DFT results

1. zinc blende Si₀.₅Ge₀.₅, (110) slab, d_slab = 9.8 Å, hydrogen termination: LDA ionization energy 4.50 eV
2. Al₂Ga₂PN₃ (space group No. 42), (110) slab, film 11.9 angstroms in thickness: PBE ionization energy 4.50 eV
3. boron nitride (space group No. 187), two-dimensional crystal, 3L: rev-vdW-DF2 ionization energy 5.95 eV
4. BiSb₃Se₃Te₃ (space group No. 6), two-dimensional crystal, thickness 1 layer: LDA (remark: doubtful) ionization energy 5.17 eV